First-principles data

Ce-alloyed polar Pca2₁ Hf0.5Zr0.5O2 with Ce on 6.25% of cation sites, ε = +1% (biaxial), (001) film, Hf15Zr15Ce2O64 SQS supercell, uniform P reversal, oxygen moving across the cation planes via a Pbcm structure / r2SCAN+rVV10 / mean anion–cation relative displacement: 0.726 Å / effective charge of an anion over its travel: -2.07 e
polar orthorhombic (Pca21) HfO2 with Al on 3.12% of the cation sites and Nb on 3.12% of the cation sites, fully relaxed, one Hf30AlNbO64 SQS, uniform shift-across (SA) switching path through Pbcm, O passing through the cation planes / r2SCAN+rVV10 / mean anion–cation relative displacement: 0.712 Å / effective charge of an anion over its travel: -2.04 e
Ti-substituted wurtzite Al0.75Sc0.25N (cation-site fraction 12.5%) with compensating cation vacancies (cation-site fraction 4.17%), cell relaxed to zero stress, single Al28Sc12Ti6N48 SQS, all units switched together via the layered hexagonal phase / r2SCAN+rVV10 / mean anion–cation relative displacement: 0.844 Å / effective charge of an anion over its travel: -3.07 e
polar orthorhombic (Pca21) HfO2 with Sc on 12.5% of the cation sites and Ta on 12.5% of the cation sites, zero pressure, single Hf24Sc4Ta4O64 SQS realization, uniform (no nucleation or domain walls) switching through the tetragonal phase / r2SCAN+rVV10 (remark: the tetragonal structure is distorted) / mean anion–cation relative displacement: 0.571 Å / effective charge of an anion over its travel: -1.96 e
polar orthorhombic (Pca21) ZrO2 with Ca on 3.12% of the cation sites and compensating vacancies on 1.56% of the O sites, (111) film at 0% biaxial strain, one quasi-random Zr31CaO63 cell, uniform polarization reversal with the polar and spacer layers swapping roles / r2SCAN+rVV10 / mean anion–cation relative displacement: 0.539 Å / effective charge of an anion over its travel: -1.97 e
La,F-codoped polar orthorhombic ZrO2 (Pca2₁) with La on 3.12% of cation sites and F on 1.56% of anion sites, fully relaxed, one Zr31LaO63F SQS, uniform shift-across (SA) switching path through Pbcm, O passing through the cation planes / r2SCAN+rVV10 / mean anion–cation relative displacement: 0.709 Å / effective charge of an anion over its travel: -1.99 e
polar orthorhombic (Pca21) ZrO2 with Y on 6.25% of the cation sites and Nb on 6.25% of the cation sites, (001)-oriented film at -2% epitaxial strain, biaxial, one Zr28Y2Nb2O64 special quasirandom structure, uniform switching through the t-phase / r2SCAN+rVV10 / mean anion–cation relative displacement: 0.605 Å / effective charge of an anion over its travel: -2.05 e
polar o-phase of Hf0.5Zr0.5O2 (Pca2_1) with Sn substituting 6.25% of the cations and 1.56% of the O sites left vacant without charge compensation, zero pressure, single Hf15Zr15Sn2O63 SQS realization, uniform (no nucleation or domain walls) switching through the tetragonal phase / r2SCAN+rVV10 / mean anion–cation relative displacement: 0.518 Å / effective charge of an anion over its travel: -1.99 e
HfO2, polar orthorhombic phase (Pca21), (101) film, -2% biaxial strain, homogeneous switching via the tetragonal phase / r2SCAN+rVV10 / mean anion–cation relative displacement: 0.597 Å / effective charge of an anion over its travel: -1.96 e
Ce-alloyed polar Pca2₁ ZrO2 with Ce on 6.25% of cation sites, ε = -1% (biaxial), (001) film, Zr30Ce2O64 SQS supercell, uniform P reversal, oxygen moving across the cation planes via a Pbcm structure / r2SCAN+rVV10 / mean anion–cation relative displacement: 0.714 Å / effective charge of an anion over its travel: -2.00 e
polar Pca2₁ HfO2 containing Mg on 3.12% of cation sites together with compensating O-site vacancies on 1.56% of O sites, ε = +3% (biaxial), (111) film, Hf31MgO63 SQS supercell, uniform P reversal, oxygen moving across the cation planes via a Pbcm structure / r2SCAN+rVV10 / mean anion–cation relative displacement: 0.795 Å / effective charge of an anion over its travel: -2.02 e
Be-substituted wurtzite ZnO (4.17% cation-site substitution), cell relaxed to zero stress, single Zn46Be2O48 SQS, all units switched together via the layered hexagonal phase / r2SCAN+rVV10 / mean anion–cation relative displacement: 1.247 Å / effective charge of an anion over its travel: -1.99 e